First-principles data

With RPBE//r2SCAN+rVV10, we obtain for the etch step (*Si)2(*SiH)Si(OH) + HF(g) → (*Si)2SiF(OH) + *SiH2 (HF breaking the Si-Si dimer bond) on mono-H-terminated Si(100)-(2×1) (one H bonded to each dimer atom) (1.18 nm² cell) (remark: not checked against measurements) a reactant adsorption energy before reaction (negative means binding) of -0.19 eV and a reaction energy ΔE_r from the isolated reactants to the product of -0.93 eV.
With ωB97M-V//r2SCAN+rVV10, we obtain for the reaction O-ZrCl3* + H2O → O-ZrCl2(OH)* + HCl (co-reactant's ligand exchange; following O-H* + ZrCl4 → O-ZrCl3* + HCl; the grafted Zr is bonded to one O and one OH of the surface) on OH-terminated α-cristobalite SiO2(101), 4.9 single SiOH/nm² (1.63 nm² cell) (remark: not checked against measurements) a reactant adsorption energy (negative if bound) of -0.99 eV, an energy of the separated products relative to the separated reactants of 0.27 eV, an energy of reaction from isolated reactants to adsorbed products, before any product desorbs of -0.02 eV and an E_des (product) of 0.29 eV.